First-principles data

At the LAK on r2SCAN geometries level, an O atom (bonded to 3 Ga; 2.95 Å from the defect) at an O vacancy holding one H (charge +1; as H on metal; the missing O was bonded to 3 Ga; nearest metals Ga at 1.8 Å, Ga at 1.8 Å, Ga at 3.3 Å, Ga at 3.4 Å and Ga at 3.4 Å) in amorphous In-Ga-Zn oxide (In:Ga:Zn = 1:3:2) (remark: such values missed their lab check; a learned potential made the glass) shows a ¹⁷O quadrupole coupling constant (C_Q) of 5.07 MHz. According to LAK ΔSCF on r2SCAN geometries, an In atom (neighbours O at 2.09, 2.10, 2.12, 2.17, 2.21 and 2.22 Å; nearest metal Zn at 3.10 Å) in amorphous In-Ga-Zn oxide (In:Ga:Zn = 1:2:1) (defect-free, quenched sample 5) (remark: not checked against measurements; a learned potential made the glass) has an In 3d core-level shift (CLS) from the mean In binding energy in the pristine film of -0.44 eV. According to detailed balance with unit sticking on rev-vdW-DF2, the AlH2(N,N′-dimethylacetamidinato) adsorbate on Al/Ru-terminated RuAl(110) (Me-amd: N,N'-dimethylacetamidinate) (remark: this method missed its lab check on binding energies) has a desorption rate constant at 200 °C, log10(k/s⁻¹) of -24.1, a desorption rate constant at 300 °C, log10(k/s⁻¹) of -17.0 and a desorption rate constant at 400 °C, log10(k/s⁻¹) of -12.0. At the GGA-PBEsol level, the planar-constrained layered hexagonal phase of Al0.67Sc0.33N with 4.17% of the cations replaced by Si and 4.17% of the anions by C (stress-free, one quasi-random Al30Sc16Si2C2N46 cell) (remark: not checked against measurements) shows an E − Ewz of 74.4 meV per formula unit. According to HSE06 ΔSCF on r2SCAN+rVV10 geometries, an O atom (bonded to H and C, and to Ti of the surface; donating an H bond to F) of intact adsorbed MeOH on fluorinated anatase TiO2(101), with 5.2 terminal F and 5.2 bridging F per nm² (coverage 0.86 per nm²) (remark: not checked against measurements) has an O 1s core-level shift (CLS) with respect to O bonded to H and C in gas-phase MeOH of 0.91 eV. According to rev-vdW-DF2, OH on S's site in free-standing monolayer WSSe (Janus 2H) (remark: a carrier spreads over the cell; not checked against measurements) has a formation energy when neutral (from O2 gas, H2 gas and α-S) of 0.15 eV. At the binary-encounter-Bethe (BEB) theory on G0W0 levels//ωB97X-D3(BJ) level, gaseous Ti(OEt)4 (name: tetraethoxotitanium) (remark: not checked against measurements) shows an electron-impact total ionization cross section (TICS) at 70 eV of 34.7 Å², an electron-impact total ionization cross section (TICS) at 100 eV of 34.3 Å², an electron-impact total ionization cross section (TICS) at 200 eV of 27.9 Å², an electron-impact total ionization cross section (TICS) at 500 eV of 16.7 Å² and an electron-impact total ionization cross section (TICS) at 1000 eV of 10.2 Å². At the r²SCAN level, the O–vacancy complex in Re (space group No. 194) (O next to 3 Re) shows a minimum O-Re distance of 2.01 Å and an off-center displacement of O from the vacancy at the nearest ideal Re site of 1.10 Å. According to r2SCAN ΔSCF on r2SCAN+rVV10 geometries, a C atom (in C4H10GaO3; bonded to 2 H, O and C) of the adsorbed product of the step O-GaEt2* + O3 → O-GaEt(CH2CH2-OOOH)* (earlier: GaEt3 binds at O-H and loses Et as C2H6) on α-cristobalite SiO2(101) surface with 4.9 single silanol groups per nm² (coverage 0.61 per nm²) (remark: not checked against measurements; the product may have lower forms) has a BE(C 1s) − BE(C 1s of C bonded to 3 H and C in gaseous GaEt3) of 1.34 eV, an initial-state part of the C 1s shift (relative to C bonded to 3 H and C in gaseous GaEt3) of 2.15 eV and a final-state contribution to the C 1s core-level binding-energy shift relative to C bonded to 3 H and C in gas-phase GaEt3 of -0.81 eV. According to HSE, the near-interface Si_C centre for SiO2 on the polar faces of 4H-SiC, interface model 3 (3.0 Å into the 4H-SiC from interface 2, the C face, (000-1), of 4H-SiC against SiO2, at a site bonded to 4 Si) (remark: one site in one model; one charge is only metastable; this method missed its lab check) has a 0/-1 trap level above the valence band edge of amorphous SiO2 of 5.95 eV and an Ec − E(0/-1), amorphous SiO2 of 1.52 eV. According to LAK on r2SCAN geometries, ZnTe (F-43m) with 6.25% of the Zn atoms replaced by Na (1.1×10²¹ cm⁻³) (periodic array of neutral dopants, at the undoped r2SCAN+rVV10 lattice, no spin-orbit coupling) (remark: not checked against measurements) has an εv − εF for the undoped host with a jellium background at matched hole concentration of 0.251 eV. At the rev-vdW-DF2 level, Si2Cl6 adsorbed on Si-terminated tetragonal MoSi2(112) precovered with 3.0 (Cp) per nm² (1.65 nm² cell) (remark: this method missed its lab check on clean surfaces; the search may have missed a lower arrangement of the layer) shows an Ead (negative = bound) of -0.61 eV. At the PBEsol ΔSCF on r2SCAN+rVV10 geometries level, a C atom (bonded to 3 H and N; one of 4 alike) of intact adsorbed SiMe2(NMe2)2 on pristine rhodium (111) substrate (coverage 1.01 per nm²) (remark: not checked against measurements) shows a C 1s CLS (reference: C bonded to 3 H and N in gaseous BDMADMS, adsorbate-free surface WF added) of -0.19 eV. At the DD-PBE0 on HSE06 geometries level, the B_C-Mg_C associate in cubic diamond (C) (charge 0, spin 1/2, about Cs symmetry, nucleus: C with 4 C at 1.50 to 1.56 Å, 1.5 Å from the atom with the most spin, mean of 2 alike) shows a ¹³C isotropic hyperfine parameter a_iso of -13.3 MHz, a b(¹³C) (where A∥ = a + 2b) of 2.33 MHz and a spin density integrated over the atom's Voronoi cell of 0.008 electrons. According to r²SCAN, an isolated 0.42 nm thick (110) slab of Pt-Al compound PtAl2 (space group No. 225) (2 atomic layers, 300 K, current along [001]) (remark: not checked against measurements) has a ballistic electrical conductance per unit transverse length of 6.22 G₀/nm, a ballistic electrical conductance divided by cross-section area of 1.16 ×10¹⁵ S/m², an area-normalized ballistic conductance relative to bulk of 1.25 and a conductivity relative to bulk at the same constant relaxation time of 0.818. At the PBEsol ΔSCF on r2SCAN+rVV10 geometries level, a surface Ga atom (bonded to 3 O, and to O of the adsorbate; 0.1 Å below the adsorbate-free surface's top heavy atom; Ga-O 1.81 to 1.87 Å, Ga-adsorbate O 1.89 Å) beside reacted HCOOH (split into CHO2 (on Ga) and H (on O)) on bare (010)-oriented β-Ga2O3 surface (coverage 0.73 per nm²) (remark: its lab check passed, but had no case like this; the surface is metastable, as it has a lower form; its calibration, in a metal, may not carry over; other products may be lower) shows a Ga 2p3/2 core ionization energy (relative to the vacuum level of the surface with no adsorbate, calibrated using one experimental peak) of 1123.73 eV. At the BEEF-vdW on rescaled rev-vdW-DF2 geometries level, subsurface interstitial P under the Si/Ti-terminated Ti5Si3(0001) surface (2.1 P atoms/nm², most stable site up to 2.15 Å deep) (remark: the same calculation in rev-vdW-DF2 missed its lab check on pure metals) shows an E_abs = E(host + P) − E(host) − [E(PH3, gas) − 3/2 E(H2, gas)] of -2.32 eV and an energy referenced to phosphorus adsorbed on the surface of -0.42 eV. At the harmonic transition-state theory on optB88-vdW//rev-vdW-DF2 level, the reaction AlH3(N(CH3)3)* → AlH2(N(CH3)3)* + H* on Al-terminated Al3Ta(110) precovered with 7.2 CH3 per nm² (1.4 nm² cell) (remark: the same calculation in rev-vdW-DF2 missed its lab check on clean surfaces' barriers; the layer has a lower arrangement that the search missed; any barrier to entering the layer is left out; only an estimate, as no saddle converged; may be too fast, as any rise to the separated fragments isn't counted) shows a log10 of the reactive uptake coefficient at 300 °C, excluding site blocking by the layer of 0.0. At the RPBE ΔSCF on r2SCAN+rVV10 geometries level, a C atom (in CF; bonded to F, and to 4 W of the surface) of reacted CF3 (split into CF (on W) and 2 × F (on W)) on pristine tungsten (110) substrate (coverage 0.88 per nm²) (remark: not checked against measurements; other products may be lower) shows a work-function-corrected C 1s binding energy shift vs. C with 4 bonded H neighbours in CH4 vapour (Φ of the adsorbate-free surface added) of -1.57 eV. According to DD-PBE0 + transition-state theory with r2SCAN prefactors, a-In-Ga-Zn-O (In:Ga:Zn = 1:1:2) containing an O_i defect (mean over sites) (remark: a learned potential made the glass; not checked against measurements; it may sooner change its charge at some sites; a lower hop is often missed) has a decimal logarithm of the per-second rate at which the extra oxide ion moves on over the lowest barrier, charge -2, at 100 °C of 1.1, a decimal logarithm of the per-second rate at which the extra oxide ion moves on over the lowest barrier, charge -2, at 250 °C of 4.6 and a decimal logarithm of the per-second rate at which the extra oxide ion moves on over the lowest barrier, charge -2, at 400 °C of 6.5. According to GGA-PBEsol, randomly distributed substitutional Cl on N sites in tantalum nitride (TaN) (space group No. 225) (12.0 per 100 lattice sites, or 24% of the N sites) (remark: the perfect host distorts too; the lattice partly rebuilt itself on relaxing; a cell changed shape, which a film might not allow; not fully relaxed) has a typical Cl–Cl nearest-neighbor distance of 2.93 Å, a typical dNN(Cl→N) of 2.87 Å, a typical dNN(Cl→Ta) of 2.49 Å, a typical N–N nearest-neighbor distance of 2.87 Å, a typical dNN(N→Ta) of 2.09 Å and a typical Ta–Ta nearest-neighbor distance of 2.76 Å. According to PBEsol on HSE06 geometries, the Ga_Si-Te_Si associate in diamond cubic Si (space group No. 227) (charge 0, spin 1/2, about C3v symmetry) (remark: the cell is far too small for this state; sensitive to the k-mesh) has a sum of Ga atomic spin populations of 0.02 electrons, a sum of Si atomic spin populations of 0.96 electrons and a sum of Te atomic spin populations of 0.03 electrons. According to rev-vdW-DF2, the reaction Ni(iPr-dad)2* → Ni(CH3CH(CH3)NCHCHNC(CH3)CH3)(iPr-dad)* + H* on Al/Ni-terminated NiAl(110) precovered with 7.3 CH3 per nm² (1.64 nm² cell, iPr-dad: 1,4-diisopropyl-1,4-diazabutadiene) (remark: the barrier may be too high, as the path starts above the reactants' lowest state) has a C–H distance in the transition state, breaking bond of 1.83 Å, an abs(ν_imag) at the TS, rigid slab of 401 cm⁻¹, a transition-state net Bader charge of the adsorbate of -0.04 e and a ZPVE correction to the forward barrier height of -0.20 eV. According to r2SCAN with semicore states, an O atom (bonded to 3 In at 2.05 to 2.18 Å) in amorphous In-Ga oxide (In:Ga = 2:1) (defect-free, quenched sample 6) (remark: such values missed their lab check; a learned potential made the glass) has a ¹⁷O quadrupole coupling constant (C_Q) of 5.25 MHz. According to r²SCAN, an In atom (bonded to 5 O; 2.89 Å from the defect) (the lower in shift of 2 such) at interstitial H (charge -1; as H on metal; nearest metals In at 1.8 Å, Ga at 2.3 Å, In at 2.9 Å, In at 2.9 Å and In at 3.7 Å) in amorphous In-Ga-Zn-O (In:Ga:Zn = 10:1:1) (remark: not checked against measurements; a learned potential made the glass; usually not the lowest form at this charge; without the cell's charged background, about 0.2 eV higher per unit of positive charge; with the core hole its sign may differ) has an initial-state indium 1s core-electron binding energy minus its mean value in the film without defects of 0.13 eV and a defect-induced initial-state shift in the In 1s binding energy of the same atom of -0.22 eV. At the r2SCAN + T-matrix and Boltzmann transport level, Pt_i in ZB GaAs (neutral) (remark: this method missed its lab check; rough, as an atom is too loosely held to be harmonic) shows a critical defect density nc for a 10% loss of lattice thermal conductivity (LTC) at 300 K of 3.4e+18 cm⁻³ and a critical defect density nc for a 50% loss of lattice thermal conductivity (LTC) at 300 K of 5.5e+19 cm⁻³. At the PBEsol on HSE06 geometries level, the Hf_La-v_O associate in A-type La2O3 (charge -3, spin 1, on the O site with 4 La at a mean 2.39 Å, about Cs symmetry, nucleus: O with 1 Hf at 2.04 Å and 3 La at 2.43 to 2.61 Å, 2.61 Å from the atom with the most spin) (remark: the ground state is unsure; the sign means little, as η is near 1) shows an electric quadrupole interaction constant eQV_zz/h of O-17 of -1.03 MHz. According to r²SCAN, interstitial S in CoSi (space group P213) (another low site, S next to 3 Co and 2 Si, host Co displaced off the lattice sites, 0.85 Å from the nearest ideal Co site) (remark: not checked against measurements; the small cell strains the interstitial, raising its energy) has an energy relative to the most stable r2SCAN site (S with 3 Co and 2 Si neighbors, host Si displaced off the lattice sites) excluding zero-point energy of 0.13 eV. According to r2SCAN on r2SCAN+rVV10 geometries, a C atom (in C5H7O2; bonded to O and 2 C; one of 2 alike) of reacted acetylacetone (enol) (split into C5H7O2 (on Y) and H (on O)) on adsorbate-free Y2O3(111) in the bixbyite structure (coverage 0.52 per nm²) (remark: other products may be lower; less sure, as electrons probably drifted into a level that the hole pulls down) has a net Bader charge of the core-ionized carbon atom, core-hole charge included of -0.43 e and a screening electrons gained by the adsorbate with the core hole (Bader count, which overstates charge transfer) of 0.28. According to DD-RSH-CAM, K_B in B1 N1 (space group No. 216) (remark: not converged with the cell's size) has a (2+/+) double donor level above the valence band of 1.40 eV, a (2+/+) double donor level below the conduction band of 5.14 eV, a (+/0) donor level above the valence band of 2.25 eV, a (+/0) donor level below the conduction band of 4.29 eV, a (0/-) acceptor level above the valence band of 2.66 eV and a (0/-) acceptor level below the conduction band of 3.88 eV. At the LAK on r2SCAN geometries level, an O atom (bonded to 2 In and 1 Zn at 1.98 to 2.06 Å) in amorphous InZnO_x (In/Zn = 1/1) (defect-free, quenched sample 7) (remark: such values missed their lab check; a learned potential made the glass) shows a ¹⁷O quadrupole coupling constant (C_Q) of 5.08 MHz. According to B2GP-PLYP-D3(BJ)//ωB97X-D3(BJ), the gas-phase dissociative electron attachment e⁻ + TaCl3(OiPr)2 → TaCl2(OiPr)2 + Cl⁻ (remark: not checked against measurements) has a thermochemical onset at 0 K of 0.82 eV.